Simulation summary

We ran r2SCAN+rVV10 on the (110) surface of Mg3PdIn [C2/m] (8.3 Å film) and found that its calculated band gap is 0.0 eV.